Formula  Symmetry  Functional  Semilocal EA [eV]  IE (semilocal DFT) [eV]
F4 Na1 Tl1 (101)  P4/mmm  r²SCAN+rVV10  6.49  9.18
Ge11 Hf2 O30 Pb2 (10$\bar{1}$5)  P$\bar{3}$1m  r²SCAN+rVV10  6.70  8.20
Ca3 F2 N2 Sr1 (01$\bar{1}$2)  R$\bar{3}$m  DFT-r2SCAN  0.64  2.67
pyrochlore La$_{2}$Hf$_{2}$O$_{7}$ (110)  -  DFT-r2SCAN  1.18  5.96